{"compound": "Be3HgS4", "space_group": "P-43m, no. 215", "method": "DFT (r2SCAN)", "hole mass (harmonic mean over directions) [m_e]": 0.534, "shear modulus (Hill average) [GPa]": 40.78, "Young's modulus (Hill average) [GPa]": 105.6, "elastic constant C11 [GPa]": 128.0, "elastic constant C12 [GPa]": 64.47, "elastic constant C44 [GPa]": 48.18}
{"compound": "Al2PSb", "space_group": "R3m, no. 160", "system": "(11-20)-oriented surface, t_film = 4.1 Å", "method": "DFT (r2SCAN)", "surface energy [J/m2]": 0.55}
{"compound": "WSi", "system": "(101) film, about 11 Å thick, with C for the outermost Si", "method": "DFT-PBEsol", "density of states within about 0.2 eV of the Fermi level [states/eV per atom]": 0.407}
{"compound": "Cd2HgZnS4", "space_group": "Pmm2, no. 25", "system": "neutral antisite Hg on the Zn sublattice, supercell size: 32 atoms", "method": "hybrid DFT (HSE06)", "computed widest gap near the Fermi level [eV]": 1.639, "computed gap between filled and empty levels [eV]": 1.639}
{"compound": "HgZn4Te5", "space_group": "I-4m2, no. 119", "method": "Stillinger-Weber (force field)", "remark": "without LO-TO splitting", "highest zone-center phonon [cm-1]": 276}
{"compound": "Pt2Al", "space_group": "Pnma, no. 62", "system": "substitutional Sn impurity at the Al site, 1 out of 8", "method": "N12", "substitution energy [eV]": 1.29}
{"compound": "Hf2Mo2C3", "space_group": "C2/m", "system": "(001) surface, 15.6 Å film", "method": "PET-OMat-S (machine-learned potential)", "surface energy [J/m2]": 1.94}
{"compound": "L10 CoNi", "space_group": "P4/mmm", "system": "(110) surface, 10.3 Å film", "method": "DFT-PBEsol", "mean distance to the nearest neighbour [Å]": 2.386, "distance between the film's outermost nuclei [Å]": 8.508, "shortest distance between two atoms [Å]": 2.363}
{"compound": "Ti4Co7Ge6", "space_group": "Im-3m, no. 229", "system": "substitutional Nb impurity at the Ti site, 1 out of 8", "method": "DFT (r2SCAN)", "density of states within about 0.4 eV of the Fermi level [states/eV per atom]": 0.782}
{"compound": "Cu3Sn", "space_group": "P6_3/mmc, no. 194", "system": "substitutional Hf impurity at the Cu site, 1 out of 18", "method": "WC", "density of states within about 0.4 eV of the Fermi level [states/eV per atom]": 0.297}
{"compound": "CsO3Cl", "space_group": "R3m", "system": "(11-20) surface, 9.5 Å film", "method": "HSE06@PBE", "computed smallest direct gap [eV]": 6.914}
{"compound": "MgPd5Zn2", "space_group": "I4/mmm, no. 139", "system": "neutral vacancy on the Pd sublattice (13-fold site), supercell size: 32 atoms", "method": "hybrid DFT (HSE06)", "density of states within about 0.4 eV of the Fermi level [states/eV per atom]": 0.178}